Calculated properties

Formula; Space group; Case; Method; Remark; Result
precursor complex for gas-phase oxidative addition, Rh(Me-amd)(CO) + H₂S → RhH(Me-amd)(SH)(CO); -; "singlet; Me-amd: N,N'-dimethylacetamidinate"; PBE0-D3(BJ)//ωB97X-D3(BJ); not checked against measurements; relative enthalpy ΔH at 298 K (isolated reactants taken as zero) -130.1 kJ/mol
amorphous phase of InGaZnO₄ (3 K/ps quench); -; "Zn atom (neighbours O at 1.93, 2.02, 2.04 and 2.25 Å; H at 1.82 Å; nearest metal In at 2.80 Å; 1.82 Å from the defect) at an O vacancy with one H 2.2 Å away (charge -1; as H on metal; the missing O was bonded to 1 In, 1 Ga and 2 Zn; the metals nearest to the vacant site are Ga at 1.7 Å, Zn at 1.8 Å, Zn at 2.3 Å, In at 2.4 Å and Zn at 2.9 Å)"; r2SCAN meta-GGA; "such values missed their lab check; a learned potential made the glass; metals trap two of the electrons, and in HSE06 such forms are almost never as stable as charge +1"; "C_Q(⁶⁷Zn) -18.8 MHz; quadrupole asymmetry parameter η 0.18"
monoclinic Hf₀.₇₅Zr₀.₂₅O₂, space group P21/c, doped with calcium (3.12% of cation sites) and containing 1.56% compensating oxygen vacancies; -; cell and ions relaxed to zero stress, single Hf₂₃Zr₈CaO₆₃ SQS cell; r2SCAN+rVV10; not checked against measurements; E − E_Pca2_1 -35.1 meV per formula unit
iron adatom on rhenium (0001); -; -; DFT (PBEsol); the same calculation in r2SCAN+rVV10 missed its lab check on barriers; surface migration energy by the hopping mechanism, easiest direction 0.259 eV
Bi cluster with 5 atoms on Ag(111); -; most favorable stacked or standing-up configuration; r2SCAN+rVV10; -; "shortest Bi-Bi bond length in the cluster 3.01 Å; closest contact with a surface Ag atom 2.86 Å; total Bader charge of the cluster 0.40 e; cluster-projected net spin moment, Hirshfeld scheme 0.0 μ_B; E_adh (vs. isolated cluster at its as-adsorbed geometry, positive if bound) 5.79 eV"
fluorinated wurtzite ZnO(0001), with 5.6 bridging F per nm²; -; recoil ejection of F from the surface, F atom 0.01 Å below the topmost atom, with 3 F-Zn bonds to the surface, recoil along the outward surface normal, 1.08 nm² cell, 0 K; r2SCAN molecular dynamics; "not checked against measurements; the fragment may still share charge with the slab where its flight was stopped; not converged with the k-mesh"; "minimum recoil energy for ejection 5.39 eV; threshold recoil energy normalized to the frozen-atom removal energy 0.99"
monoclinic HfO2; P21/c; Ir on Hf's site, charge -2, spin 1/2, about C1 symmetry, nucleus: Hf with 7 O at 2.05 to 2.27 Å and 1 Ir at 2.85 Å, 2.85 Å from the atom with the most spin; HSE06 hybrid DFT; "hardly checked against measurements for such a metal; this charge is never the stable one; the isotropic part lacks core polarization"; "Hf-177 isotropic HFCC -5.33 MHz; axial part (A∥ − A_iso)/2 of the ¹⁷⁷Hf hyperfine tensor -0.42 MHz"
B on Si's site with added H near the interface of nitrided SiO2 on the polar faces of 4H-SiC; -; 3.7 Å into 4H-SiC from interface 1, Si face (0001) of 4H-SiC against nitrided SiO₂; HSE06 hybrid DFT; "one site in one model; not checked against measurements"; "dissociation energy to interstitial H 4.9 Å inside the 4H-SiC, Fermi level at the top of the 4H-SiC valence band 2.20 eV; binding energy (positive if bound) relative to interstitial H 4.9 Å into the 4H-SiC, Fermi level at mid-gap of 4H-SiC 3.19 eV; binding energy of H (positive for bound) referenced to the H interstitial 4.9 Å deep in 4H-SiC, E_F at the conduction-band minimum of 4H-SiC 0.48 eV"
silicon; -; substitutional barium atom (Ba_Si), q = +1, S = 1/2, Ba relaxed off-site, no electron-phonon scattering; HSE06 (partly with r2SCAN force constants) + T-matrix and Boltzmann transport; "the same calculation in r2SCAN missed its lab check on dopants that give free carriers; leaves out scattering by the defect's spin or reorientation; from a small supercell, whose images affect the defect strongly; rough, as an atom is too loosely held to be harmonic"; "lattice thermal conductivity at 300 K for a defect concentration of 1 × 10¹⁷ cm⁻³ 170 W/(m·K); phonon thermal conductivity at 300 K and a defect density of 1 × 10¹⁸ cm⁻³ 153 W/(m·K); lattice thermal conductivity κ_l (300 K, 1e19 defects/cm³) 105 W/(m·K); k_ph (300 K, defect conc. 1e20 cm⁻³) 37.2 W/(m·K)"
O₃ on clean 4H-SiC(112̄0); -; not dissociated, surface concentration 0.93E14 cm-2; r2SCAN+rVV10; at best metastable, as a reacted form is lower in r2SCAN+rVV10; "E_def,surf 0.97 eV; E(adsorbate in adsorbed geometry) − E(relaxed free adsorbate) 1.37 eV; interaction energy (E_int) of the distorted fragments, adsorbate and surface -6.85 eV; dispersion component of the adsorption energy from the nonlocal correlation functional -0.21 eV; adsorption-induced change in zero-point energy 0.07 eV; maximum adsorbate vibrational wavenumber (harmonic approximation) 972 cm⁻¹"
α-quartz SiO2; P3221; Zr on Si's site next to Zr on Si's site, charge +1, spin 1/2, about C1 symmetry, nucleus: Si with 4 O at 1.61 Å, 4.24 Å from the atom with the most spin; HSE06 hybrid DFT; -; N↑ − N↓ in the atom's Voronoi cell 0.000 electrons
amorphous InGaZnO_x (In/Ga/Zn molar ratio 2/1/3); -; O atom (bonded to 1 Ga and 3 Zn at 1.87 to 2.13 Å), defect-free, melt-quenched sample 5; HSE06 on r2SCAN geometries; "such values missed their lab check; a learned potential made the glass"; ¹⁷O NMR quadrupolar coupling parameter C_Q -3.16 MHz